Calculated properties

- gas-phase formation of TaH4Br and AlH2Br from TaH3Br2 and AlH3 via ligand exchange: collision-limit rate theory on CCSD(T)//ωB97X-D3(BJ) (remark: not checked against measurements; no saddle was found, and the real rate may be far lower; the pair may be trapped as a complex) log10 of an upper bound on the high-pressure-limit rate coefficient in cm³ molecule⁻¹ s⁻¹ at 100 °C -16.2, log10 of an upper bound on the high-pressure-limit rate coefficient in cm³ molecule⁻¹ s⁻¹ at 200 °C -14.5, log10 of an upper bound on the high-pressure-limit rate coefficient in cm³ molecule⁻¹ s⁻¹ at 300 °C -13.4, log10 of an upper bound on the high-pressure-limit rate coefficient in cm³ molecule⁻¹ s⁻¹ at 400 °C -12.6
- gas-phase formation of WH2Cl3 and AlH2Cl from WHCl4 and AlH3 via ligand exchange: collision theory for hard spheres 5 Å across (remark: not checked against measurements; no saddle was found, and the real rate may be far lower; the pair may be trapped as a complex) log10 of an upper bound on the high-pressure-limit rate coefficient in cm³ molecule⁻¹ s⁻¹ at 100 °C -9.4, log10 of an upper bound on the high-pressure-limit rate coefficient in cm³ molecule⁻¹ s⁻¹ at 200 °C -9.3, log10 of an upper bound on the high-pressure-limit rate coefficient in cm³ molecule⁻¹ s⁻¹ at 300 °C -9.3, log10 of an upper bound on the high-pressure-limit rate coefficient in cm³ molecule⁻¹ s⁻¹ at 400 °C -9.2
- gas-phase ligand exchange ScCp2Cl + Si2H6 → ScHCp2 + SiH3SiH2Cl: collision-limit rate theory on r2SCAN-D4//ωB97X-D3(BJ) (remark: not checked against measurements; no saddle was found, and the real rate may be far lower) log10 of an upper bound on the high-pressure-limit rate coefficient in cm³ molecule⁻¹ s⁻¹ at 100 °C -27.9, log10 of an upper bound on the high-pressure-limit rate coefficient in cm³ molecule⁻¹ s⁻¹ at 200 °C -23.8, log10 of an upper bound on the high-pressure-limit rate coefficient in cm³ molecule⁻¹ s⁻¹ at 300 °C -21.1, log10 of an upper bound on the high-pressure-limit rate coefficient in cm³ molecule⁻¹ s⁻¹ at 400 °C -19.3
- protolytic elimination of HCl from Zr(NH2)3Cl + NH3 to form Zr(NH2)4 in the gas phase: collision-limit rate theory on ωB97M-V//ωB97X-D3(BJ) (remark: this method missed its lab check on rates; no saddle was found, and the real rate may be far lower) log10 of an upper bound on the high-pressure-limit rate coefficient in cm³ molecule⁻¹ s⁻¹ at 100 °C -24.7, log10 of an upper bound on the high-pressure-limit rate coefficient in cm³ molecule⁻¹ s⁻¹ at 200 °C -21.3, log10 of an upper bound on the high-pressure-limit rate coefficient in cm³ molecule⁻¹ s⁻¹ at 300 °C -19.1, log10 of an upper bound on the high-pressure-limit rate coefficient in cm³ molecule⁻¹ s⁻¹ at 400 °C -17.5
- gas-phase ligand exchange SnCl2 + SiH3N(CH3)2 → Sn(N(CH3)2)Cl + SiH3Cl: collision-limit rate theory on r2SCAN-D4//ωB97X-D3(BJ) (remark: not checked against measurements; no saddle was found, and the real rate may be far lower) log10 of an upper bound on the high-pressure-limit rate coefficient in cm³ molecule⁻¹ s⁻¹ at 100 °C -14.1, log10 of an upper bound on the high-pressure-limit rate coefficient in cm³ molecule⁻¹ s⁻¹ at 200 °C -13.3, log10 of an upper bound on the high-pressure-limit rate coefficient in cm³ molecule⁻¹ s⁻¹ at 300 °C -12.7, log10 of an upper bound on the high-pressure-limit rate coefficient in cm³ molecule⁻¹ s⁻¹ at 400 °C -12.3
- gas-phase formation of TaH3F2 and AlH2F from TaH2F3 and AlH3 via ligand exchange: collision-limit rate theory on PBE0-D3(BJ)//ωB97X-D3(BJ) (remark: not checked against measurements; no saddle was found, and the real rate may be far lower; the pair may be trapped as a complex) log10 of an upper bound on the high-pressure-limit rate coefficient in cm³ molecule⁻¹ s⁻¹ at 100 °C -9.4, log10 of an upper bound on the high-pressure-limit rate coefficient in cm³ molecule⁻¹ s⁻¹ at 200 °C -9.3, log10 of an upper bound on the high-pressure-limit rate coefficient in cm³ molecule⁻¹ s⁻¹ at 300 °C -9.3, log10 of an upper bound on the high-pressure-limit rate coefficient in cm³ molecule⁻¹ s⁻¹ at 400 °C -9.2
- gas-phase redistribution reaction BH(CH3)2 + BH3 → 2 BH2CH3: collision-limit rate theory on ωB97M-V//ωB97X-D3(BJ) (remark: not checked against measurements; no saddle was found, and the real rate may be far lower; the pair may be trapped as a complex) log10 of an upper bound on the high-pressure-limit rate coefficient in cm³ molecule⁻¹ s⁻¹ at 100 °C -9.2, log10 of an upper bound on the high-pressure-limit rate coefficient in cm³ molecule⁻¹ s⁻¹ at 200 °C -9.2, log10 of an upper bound on the high-pressure-limit rate coefficient in cm³ molecule⁻¹ s⁻¹ at 300 °C -9.2, log10 of an upper bound on the high-pressure-limit rate coefficient in cm³ molecule⁻¹ s⁻¹ at 400 °C -9.1
- the gas-phase ligand exchange Hf(CH3)3I + Al(CH3)3 → Hf(CH3)4 + Al(CH3)2I: collision-limit rate theory on ωB97M-V//ωB97X-D3(BJ) (remark: not checked against measurements; no saddle was found, and the real rate may be far lower) log10 of an upper bound on the high-pressure-limit rate coefficient in cm³ molecule⁻¹ s⁻¹ at 100 °C -14.9, log10 of an upper bound on the high-pressure-limit rate coefficient in cm³ molecule⁻¹ s⁻¹ at 200 °C -13.6, log10 of an upper bound on the high-pressure-limit rate coefficient in cm³ molecule⁻¹ s⁻¹ at 300 °C -12.8, log10 of an upper bound on the high-pressure-limit rate coefficient in cm³ molecule⁻¹ s⁻¹ at 400 °C -12.2
- gas-phase formation of Sc(CH3)3 and Al(CH3)2Br from Sc(CH3)2Br and Al(CH3)3 via ligand exchange: collision-limit rate theory on r2SCAN-D4//ωB97X-D3(BJ) (remark: not checked against measurements; no saddle was found, and the real rate may be far lower; the pair may be trapped as a complex) log10 of an upper bound on the high-pressure-limit rate coefficient in cm³ molecule⁻¹ s⁻¹ at 100 °C -18.8, log10 of an upper bound on the high-pressure-limit rate coefficient in cm³ molecule⁻¹ s⁻¹ at 200 °C -16.6, log10 of an upper bound on the high-pressure-limit rate coefficient in cm³ molecule⁻¹ s⁻¹ at 300 °C -15.2, log10 of an upper bound on the high-pressure-limit rate coefficient in cm³ molecule⁻¹ s⁻¹ at 400 °C -14.2
- gas-phase formation of InH2(CH3) and AlH2(CH3) from InH(CH3)2 and AlH3 via ligand exchange: collision theory for hard spheres 5 Å across (remark: not checked against measurements; no saddle was found, and the real rate may be far lower) log10 of an upper bound on the high-pressure-limit rate coefficient in cm³ molecule⁻¹ s⁻¹ at 100 °C -9.4, log10 of an upper bound on the high-pressure-limit rate coefficient in cm³ molecule⁻¹ s⁻¹ at 200 °C -9.3, log10 of an upper bound on the high-pressure-limit rate coefficient in cm³ molecule⁻¹ s⁻¹ at 300 °C -9.3, log10 of an upper bound on the high-pressure-limit rate coefficient in cm³ molecule⁻¹ s⁻¹ at 400 °C -9.2
- gas-phase formation of MoH3Cl2 and BH2Cl from MoH2Cl3 and BH3 via ligand exchange: collision-limit rate theory on CCSD(T)//ωB97X-D3(BJ) (remark: not checked against measurements; no saddle was found, and the real rate may be far lower; the pair may lose H2 instead) log10 of an upper bound on the high-pressure-limit rate coefficient in cm³ molecule⁻¹ s⁻¹ at 100 °C -9.8, log10 of an upper bound on the high-pressure-limit rate coefficient in cm³ molecule⁻¹ s⁻¹ at 200 °C -9.7, log10 of an upper bound on the high-pressure-limit rate coefficient in cm³ molecule⁻¹ s⁻¹ at 300 °C -9.6, log10 of an upper bound on the high-pressure-limit rate coefficient in cm³ molecule⁻¹ s⁻¹ at 400 °C -9.5
- gas-phase formation of InClF2 and TiCl3F from InF3 and TiCl4 via ligand exchange: collision theory for hard spheres 5 Å across (remark: not checked against measurements; no saddle was found, and the real rate may be far lower; one step's saddle wasn't found in DFT; the pair may be trapped as a complex) log10 of an upper bound on the high-pressure-limit rate coefficient in cm³ molecule⁻¹ s⁻¹ at 100 °C -9.6, log10 of an upper bound on the high-pressure-limit rate coefficient in cm³ molecule⁻¹ s⁻¹ at 200 °C -9.6, log10 of an upper bound on the high-pressure-limit rate coefficient in cm³ molecule⁻¹ s⁻¹ at 300 °C -9.5, log10 of an upper bound on the high-pressure-limit rate coefficient in cm³ molecule⁻¹ s⁻¹ at 400 °C -9.5
- the gas-phase protolysis TiH3Cl + H2 → TiH4 + HCl: collision-limit rate theory on r2SCAN-D4//ωB97X-D3(BJ) (remark: the same calculation in ωB97M-V missed its lab check on rates; no saddle was found, and the real rate may be far lower) log10 of an upper bound on the high-pressure-limit rate coefficient in cm³ molecule⁻¹ s⁻¹ at 100 °C -39.1, log10 of an upper bound on the high-pressure-limit rate coefficient in cm³ molecule⁻¹ s⁻¹ at 200 °C -32.7, log10 of an upper bound on the high-pressure-limit rate coefficient in cm³ molecule⁻¹ s⁻¹ at 300 °C -28.5, log10 of an upper bound on the high-pressure-limit rate coefficient in cm³ molecule⁻¹ s⁻¹ at 400 °C -25.6
- the gas-phase ligand exchange HfHI3 + BH3 → HfH2I2 + BH2I: collision-limit rate theory on ωB97M-V//ωB97X-D3(BJ) (remark: not checked against measurements; no saddle was found, and the real rate may be far lower; the pair may be trapped as a complex) log10 of an upper bound on the high-pressure-limit rate coefficient in cm³ molecule⁻¹ s⁻¹ at 100 °C -25.1, log10 of an upper bound on the high-pressure-limit rate coefficient in cm³ molecule⁻¹ s⁻¹ at 200 °C -21.4, log10 of an upper bound on the high-pressure-limit rate coefficient in cm³ molecule⁻¹ s⁻¹ at 300 °C -18.9, log10 of an upper bound on the high-pressure-limit rate coefficient in cm³ molecule⁻¹ s⁻¹ at 400 °C -17.2
- gas-phase formation of HfH4 and BH2OCH3 from HfH3(CH3O) and BH3 via ligand exchange: collision-limit rate theory on PBE0-D3(BJ)//ωB97X-D3(BJ) (remark: not checked against measurements; no saddle was found, and the real rate may be far lower; the pair may be trapped as a complex) log10 of an upper bound on the high-pressure-limit rate coefficient in cm³ molecule⁻¹ s⁻¹ at 100 °C -19.0, log10 of an upper bound on the high-pressure-limit rate coefficient in cm³ molecule⁻¹ s⁻¹ at 200 °C -16.9, log10 of an upper bound on the high-pressure-limit rate coefficient in cm³ molecule⁻¹ s⁻¹ at 300 °C -15.6, log10 of an upper bound on the high-pressure-limit rate coefficient in cm³ molecule⁻¹ s⁻¹ at 400 °C -14.7
- the gas-phase protolysis HfHCl3 + H2 → HfH2Cl2 + HCl: collision-limit rate theory on ωB97M-V//ωB97X-D3(BJ) (remark: this method missed its lab check on rates; no saddle was found, and the real rate may be far lower) log10 of an upper bound on the high-pressure-limit rate coefficient in cm³ molecule⁻¹ s⁻¹ at 100 °C -35.3, log10 of an upper bound on the high-pressure-limit rate coefficient in cm³ molecule⁻¹ s⁻¹ at 200 °C -29.4, log10 of an upper bound on the high-pressure-limit rate coefficient in cm³ molecule⁻¹ s⁻¹ at 300 °C -25.6, log10 of an upper bound on the high-pressure-limit rate coefficient in cm³ molecule⁻¹ s⁻¹ at 400 °C -22.9